Simulation summary

a (110)-oriented CsSbSe₂ surface [#14] (CsSe-terminated, with SbSe beneath) was studied in r2SCAN+rVV10, where its mean in-plane tensile surface stress equals 0.1 N/m. Within r2SCAN, a (021)-oriented La₂Ir₃Ge₅ surface [#72] (La₂Ir₃Ge₅-terminated, with La₂Ir₃Ge₅ beneath) is found to have a mean in-plane tensile surface stress of 2.3 N/m. Within r2SCAN, the (011) surface of TiAsSe [Immm] (ending in Se over As) is found to have a mean in-plane tensile surface stress of 0.7 N/m. Within r2SCAN, a (311̄)-oriented Sr₂Ge₃O₈ surface [#12] (O-terminated, with O and Ge beneath) is found to have a mean in-plane tensile surface stress of 0.7 N/m. The (210) surface of BaBiO3 [Pm-3m] (ending in half a plane of BiO2 over BaO) was studied in r2SCAN, where its mean in-plane tensile surface stress equals 0.8 N/m. Within r2SCAN, the (01-12) surface of Zr5Sn2C3 [R-3m] (ending in Sn over Zr, Zr, C and ZrC) is found to have a mean in-plane tensile surface stress of 1.6 N/m. Within r2SCAN, a (100)-oriented Cr₃Pt surface [#223] (terminated by half a plane of Cr, with Cr₂Pt beneath) is found to have a mean in-plane tensile surface stress of -0.4 N/m. The (131) surface of Y6GaTe5 [C2/m] (ending in Y over Y4GaTe5) was studied in r2SCAN+rVV10, where its mean in-plane tensile surface stress equals 1.3 N/m. Within r2SCAN, a (001)-oriented LaRhAl₆ surface [#123] (terminated by half a plane of La, with Al beneath) is found to have a mean in-plane tensile surface stress of 2.3 N/m. Within r2SCAN+rVV10, a (101̄2)-oriented BaCaAg₂Sb₂ surface [#164] (Sb-terminated, with Ag beneath) is found to have a mean in-plane tensile surface stress of 0.5 N/m. Within r2SCAN, a (100)-oriented RbAu surface [#221] (terminated by half a plane of Au, with Rb beneath) is found to have a mean in-plane tensile surface stress of -0.4 N/m. Within r2SCAN, a (112̄0)-oriented BaIr₂In₉ surface [#191] (terminated by half a plane of In, with 2 In and BaIr₂In₃ beneath) is found to have a mean in-plane tensile surface stress of 1.0 N/m. a (100)-oriented YbNi surface [#62] (Yb-terminated, with Ni beneath) was studied in r2SCAN, where its mean in-plane tensile surface stress equals 1.4 N/m. a (110)-oriented Rb₂SiAs₂ surface [#72] (Rb-terminated, with As beneath) was studied in r2SCAN+rVV10 (remark: The ionisation energy lies outside the usual range, so it may be wrong), where its mean in-plane tensile surface stress equals 0.2 N/m. Within r2SCAN, a (110)-oriented V₆GeSb surface [#200] (terminated by half a plane of GeSb, with 2 V beneath) is found to have a mean in-plane tensile surface stress of 3.1 N/m. Within r2SCAN, the (10-1) surface of AgAsSe [P21] (ending in Ag over AsSe) is found to have a mean in-plane tensile surface stress of -0.3 N/m. Within r2SCAN+rVV10, a (011)-oriented C₉H₉ClCuN₅ surface [#2] (H-terminated, with H and CH beneath) is found to have a mean in-plane tensile surface stress of 0.1 N/m. a (010)-oriented Sr₇Os₄O₁₉ surface [#12] (terminated by half a plane of O, with Sr₇Os₄O₇, 12 O and Sr₇Os₄O₇ beneath) was studied in r2SCAN, where its mean in-plane tensile surface stress equals -0.6 N/m. Within r2SCAN, a (110)-oriented TiMnSi₂ surface [#55] (terminated by 2 Si, with 2 Ti beneath) is found to have a mean in-plane tensile surface stress of 1.5 N/m. Within r2SCAN, a (110)-oriented Ruddlesden–Popper Sr₃Ti₂O₇ surface [#139] (terminated by half a plane of O, with Sr₃Ti₂O₃ beneath) is found to have a mean in-plane tensile surface stress of 0.6 N/m. a (010)-oriented SrAu₂Al₃ surface [#12] (SrAu₂Al₃-terminated, with SrAu₂Al₃ beneath) was studied in r2SCAN, where its mean in-plane tensile surface stress equals 1.4 N/m. a (111)-oriented Sr₂Zn₂As₃ surface [#12] (Sr-terminated, with Zn beneath) was studied in r2SCAN, where its mean in-plane tensile surface stress equals 0.2 N/m. a (201̄)-oriented Bi₂AsS₂ surface [#12] (Bi-terminated, with S beneath) was studied in r2SCAN+rVV10, where its mean in-plane tensile surface stress equals 0.0 N/m. Within r2SCAN, a (010)-oriented Sc₃AlO surface [#63] (terminated by half a plane of O, with Sc beneath) is found to have a mean in-plane tensile surface stress of 0.2 N/m.